When an O atom (bonded to 3 Zr at 2.01 to 2.17 Å; 2.4 Å from the defect's centre; 1.5 Å into the amorphous ZrO2 from the interface) at an O vacancy (charge -1; spin moment 1 μB; 0.1 Å into the amorphous Al2O3 from the interface) in a stack of amorphous Al2O3 with an amorphous ZrO2 overlayer is calculated with PBEsol ΔSCF on HSE06 geometries (remark: atoms' shifts narrowly missed their lab check; one small model of the interface), the O 1s initial-state shift with respect to the average binding energy in the interior of the amorphous ZrO2 without the defect is -0.43 eV and the ΔBE(O 1s), final-state component, w.r.t. avg. BE inside defect-free a-ZrO2 is -0.05 eV. We ran ωB97M-V/SMD//B3LYP-D4 with no outer waters on the aqueous-phase ligand substitution [Bi(CH3N5)(OH)(H2O)5]²⁺ + CH2N5⁻ → [Bi(CH3N5)2(OH)2(H2O)]⁺ + 3 H2O (ligand, in any protonation state: 5-aminotetrazolate) (remark: this method missed its lab check; the method's mean absolute error on like measurements is 9.3 log units) and found that its log10 of the complex formation constant at 25 °C is 8.3 and its ΔG°_rxn(25 °C) is -47.3 kJ/mol. We ran PBEsol ΔSCF on r2SCAN+rVV10 geometries on an N atom (in C12H30HfN3; bonded to 2 C and Hf) of the adsorbed product of the step O-H* + Hf(NEt2)4 → O-Hf(NEt2)3* + HNEt2 on (-111)-oriented monoclinic HfO2 after surface hydroxylation (2.3 × 10¹⁴ terminal and 2.3 × 10¹⁴ bridging OH groups/cm²) (surface coverage 0.76 nm⁻²) (remark: not checked against measurements; the product may have lower forms) and found that its N 1s CLS referenced to N bonded to 2 C and Hf in free Hf(NEt2)4 molecule is -0.16 eV. We ran r2SCAN on ZrO2:La (Pca2₁, 6.25% cation-site substitution, 1.56% of O sites vacant for charge balance) ((111) film, -2% biaxial strain, Zr30La2O63 SQS cell, homogeneous polarization switching via Pbcm with O crossing the cation planes) (remark: not checked against measurements) and found that its energy barrier to polarisation reversal, ΔEb is 125.5 meV per formula unit, its relative energy of the reversed state (initial state = 0, dopants not redistributed) is 12.6 meV per formula unit and its ½ΔP on switching, c-axis component is 65.6 μC/cm². We ran LAK on r2SCAN geometries on Li-doped ZnTe (F-43m, 2.8×10²⁰ cm⁻³, 1.56% of Zn sites substituted) (periodic impurity array (q = 0), undoped r2SCAN+rVV10 latt. params., w/o SOC) (remark: the same calculation in HSE06 missed its lab check) and found that its computed ΔEg (undoped host, same hole density, jellium background) is 0.001 eV, its optical bandgap increase of the undoped host with as many holes in a homogeneous neutralizing background is 0.193 eV, its hole optical effective mass (undoped host, same hole concentration, jellium background) is 0.518 mₑ and its unscreened plasma energy of the pristine host with as many holes and a uniform compensating background charge is 0.860 eV. We ran r2SCAN on HSE06 geometries on Cd substituting for Ga next to Cd substituting for Ga (Cd_Ga–Cd_Ga) in GaN (charge -1, spin 1/2, about Cs symmetry, nucleus: Ga with 4 N at 1.89 to 1.95 Å, 1.89 Å from the atom with the most spin, mean of 2 alike) and found that its e²qQ/h for ⁶⁹Ga is 8.04 MHz and its spin density integrated over the atom's Voronoi cell is -0.005 electrons. When a Zn atom (bonded to 4 O; 3.46 Å from the defect) at an O vacancy (charge 0; the missing O was bonded to 1 In and 2 Zn; nearest metals Zn at 1.7 Å, In at 1.8 Å, Zn at 2.3 Å, Zn at 3.4 Å and Zn at 3.5 Å) in amorphous In-Zn-O with In:Zn = 1:1 is calculated with HSE06 on r2SCAN geometries (remark: such values missed their lab check; a learned potential made the glass; the structure isn't a minimum in HSE06), the ⁶⁷Zn quadrupolar coupling constant C_Q is 33.8 MHz. When a surface Si atom (bonded to 3 Ge, and to O of the adsorbate; 0.5 Å below the adsorbate-free surface's top heavy atom) beside intact adsorbed MoO2Cl2 on bare Si0.5Ge0.5(100), with buckled dimers (p(2×2)) (coverage 0.82 per nm²) is calculated with r2SCAN on r2SCAN+rVV10 geometries (remark: one random arrangement of the alloy; at best metastable, as a reacted form is lower), the ground-state partial charge on Si from Bader analysis is 0.86 e and the Bader charge on Si in the core-hole state, including the charge of the hole is 0.28 e. When Ti at the coincidence interface between Mo(110) and bilayer graphene (1.12 nm² per solute atom, 16:22 coincidence of surface unit cells, 6.2° in-plane rotation, strain in graphene of -0.1% and -2.6%) is calculated with r2SCAN+rVV10 (remark: not checked against measurements; an idealized interface, with no sites tried inside the graphene), the segregation energy at the preferred site with respect to the substitutional position in bulk Mo (negative = exothermic) is -0.60 eV. When Cu substituting for Ga next to H in an interstitial position (Cu_Ga–H_i) in GaAs (total spin moment of 1 μB in the 0 charge state and 0 μB in the -1 charge state) is calculated with HISS (remark: from an extrapolated curve; such values missed their lab check), the reorganisation energy λ for q = 0, starting at the q = -1 equilibrium geometry is 0.10 eV and the S (q = 0, from the q = -1 geometry) is 6.8. When SiI2N(CH3)2_ad → N(CH3)2_ad + SiI2_ad on ZrSi2(021) (Si-term., c < a < b) is calculated with rev-vdW-DF2 (remark: this method missed its lab check; the barrier may be too low, as DFT didn't follow the whole path), the activation energy from the adsorbed reactant is 0.38 eV. When a perovskite SrTiO3/CaTiO3 (001) superlattice (3/1 period, free-standing, orthorhombic Pmc2_1, apc ≤ bpc) is calculated with PBEsol (remark: not checked against measurements; omits the quantum motion that keeps real SrTiO3 non-polar), the polar displacement parallel to a averaged over titanium sites is 0.037 Å, the b component of the average Ti polar displacement is 0.037 Å and the mean Ti polar displacement ⟨uc⟩ is 0.000 Å. We ran binary-encounter-Bethe (BEB) theory on G0W0 levels//ωB97X-D3(BJ) on gaseous CoMe(CO)2 (name: dicarbonyl(methyl)cobalt) (remark: not checked against measurements) and found that its maximum total electron ionization cross section σ_max is 13.4 Å² and its electron energy at the ionization cross section maximum is 92 eV. We ran rev-vdW-DF2//r2SCAN+rVV10 on the reaction O-H* + VCl4 → O-VCl3* + HCl (first ligand exchange) on α-cristobalite SiO2(101) terminated by 4.9 non-geminal single silanol groups per nm² (surface supercell of 1.63 nm²) (remark: not checked against measurements) and found that its adsorption energy before reaction, E(adsorbed) − E(separated) is -0.51 eV, its E(separated products) − E(separated reactants) is 0.05 eV, its energy of the separated products relative to the separated reactants, at the best site found is -0.10 eV, its energy of the adsorbed products relative to the separated reactants, before desorption is -0.25 eV and its ΔE_des of the gaseous product is 0.30 eV. When F on O's site in amorphous In-Ga-Zn oxide (In:Ga:Zn = 1:3:2) is calculated with HSE06 (remark: a learned potential made the glass; not checked against measurements; a lower hop is often missed; one hop doesn't show how mobile it is; the sites that gave a value needn't be typical), the σ(Ea) over sites, lowest single hop of F, q = +1 is 0.45 eV. When antisite Ga on the P sublattice (Ga_P) in GaP (charge 0, spin 1, about C3v symmetry, nucleus: Ga with 4 P at 2.35 to 2.36 Å, 6.05 Å from the atom with the most spin, mean of 3 alike) is calculated with r2SCAN on HSE06 geometries (remark: the ground state is unsure; the isotropic part lacks core polarization; in a test radical the isotropic part was over 25% off the all-electron value), the gallium-69 contact hyperfine constant is 11.6 MHz and the b(⁶⁹Ga) (axial hf term, A∥ = a + 2b) is 1.86 MHz. When Pt in an interstitial position (Pt_i) in corundum (Al2O3) (total spin moment of 0 μB in the +2 charge state and 1 μB in the +1 charge state) is calculated with DD-r2SCAN (remark: such values missed their lab check), the FWHM at 0 K of the luminescence from electron capture by a centre of charge +2 is 0.59 eV and the PL FWHM (0 K, hole capture, initial charge +1) is 0.62 eV. We ran RPBE//rev-vdW-DF2 on HI adsorbed on a (111) iridium surface already carrying 3.1 acetylacetonate groups per square nanometer (1.61 nm² cell, acac: acetylacetonate) (remark: the same calculation in rev-vdW-DF2 missed its lab check on clean surfaces; an adsorbed state may be short-lived; the layer has a lower arrangement that the search missed; the search may have missed a lower arrangement of the layer; the clean surface was searched harder than the layer; the clean surface's cell may differ in width; it binds differently on the clean surface) and found that its ΔE_ads relative to the clean surface (positive = weaker adsorption) is 0.24 eV. When the aqueous cleavage of the W-O bond of WO2(OH)-OWO2OH (a cluster model of WO3) by water (3 further explicit waters, in pure water, hydrolysis) is calculated with r2SCAN-D4/SMD//B3LYP-D4 (remark: this method missed its lab check; the metal has fewer neighbors than in many solids, so may react far more easily than its film; the metal may hold too few waters; ωB97M-V's barriers on metals are below measured ones; forms with a further bridge, which can be much lower, were left out), the Gibbs free energy barrier at 25 °C (largest rise from the reactants or any preceding minimum) is 32.4 kJ/mol and the decadic logarithm of the Eyring–Polanyi rate per bond in s⁻¹ at 25 °C in neat water is 7.1. We ran r2SCAN+rVV10//rev-vdW-DF2 on layer of P adatoms on the Al-terminated (10-11) surface of Ni2Al3 (A = 1.21 nm²) (remark: not checked against measurements) and found that its mean formation energy per adsorbate at 10.8 per nm², against PH3(g) and H2(g) is -0.77 eV, its mean formation energy per adsorbate at 12.4 per nm², against PH3(g) and H2(g) is -0.63 eV and its mean formation energy per adsorbate at 13.2 per nm², against PH3(g) and H2(g) is -0.58 eV. When the (CH3)3CNH2/Pt(111) adsorption system is calculated with r2SCAN+rVV10//rev-vdW-DF2 (remark: the same calculation in rev-vdW-DF2 missed its lab check), the Ead (negative = bound) is -1.82 eV and the E_form (ref. CH4(g), NH3(g), H2(g)) is 1.11 eV. We ran HSE06 on a vacant N site near the interface of Si3N4 on both polar faces of Al0.25Ga0.75N (depth 1.4 Å into Al0.25Ga0.75N from interface 1 (metal-face Al0.25Ga0.75N(0001)/Si3N4 interface), bonded to 4 Ga) (remark: one site in one model; a metastable level; this method missed its lab check) and found that its defect transition level (+3/+2) above EV of Al0.25Ga0.75N is 0.74 eV, its CTL (+3/+2) depth below the Al0.25Ga0.75N CBM is 2.98 eV, its (+3/+2) charge transition level above the VBM of amorphous Si3N4 is -0.01 eV, its trap depth below the conduction band of amorphous Si3N4, +3/+2 transition is 4.45 eV, its defect transition level (+2/+1) above EV of Al0.25Ga0.75N is 0.55 eV and its CTL (+2/+1) depth below the Al0.25Ga0.75N CBM is 3.17 eV. We ran HSE06 on a near-interface Ga dangling bond with three N back-bonds at SiO2 on both polar faces of Al0.25Ga0.75N (0.6 Å into the Al0.25Ga0.75N from interface 1, the metal face, (0001), of Al0.25Ga0.75N against SiO2, total charge 0, reaction: among the atoms of Ga-H + NH3, a step that breaks Ga-H, Ga-O and N-H and forms Al-N, Al-H, Ga-O and H-H) (remark: one path at one site in one model; the H2 is bound to the site; not checked against measurements) and found that its E_rel of the initial state (ref. charge-neutral passivated site alone and free NH3) is -1.58 eV and its final-state energy relative to the isolated neutral passivated site and gas-phase NH3 is -0.38 eV. When the reaction Y* + GaCl3(g) → [1 Ga in Y's place]* + YCl3(g) at a top Y atom (originally bonded to 5 O) on bare bixbyite Y2O3(111) (1.94 nm² cell) is calculated with RPBE//r2SCAN+rVV10 (remark: not checked against measurements), the energy change of the conversion reaction is 1.49 eV.